Computed values

formula, space group, theory, energy offset between the first and second valence bands [eV]
RbLi2NbS4, I-42m, r2SCAN+rVV10, 0.00